[r2SCAN+U+rVV10] FeRu₂(CO)₆Cl₆·3H₂O (space group No. 2): average Fe Bader charge = 1.44 e, average Ru Bader charge = 1.15 e, average H Bader charge = 0.63 e, average C Bader charge = 1.12 e, average O Bader charge = -1.19 e, average Cl Bader charge = -0.59 e
[r²SCAN] Y₂Sc₃S₆ (space group No. 12): average Y Bader charge = 1.86 e, average Sc Bader charge = 1.73 e, average S Bader charge = -1.48 e
[r²SCAN] ScTiAl₆ (space group No. 187): average Sc Bader charge = 1.24 e, average Ti Bader charge = 0.92 e, average Al Bader charge = -0.36 e
[r²SCAN] La₆Pd₁₃Cd₄ (space group No. 229): average La Bader charge = 1.49 e, average Pd Bader charge = -0.70 e, average Cd Bader charge = 0.04 e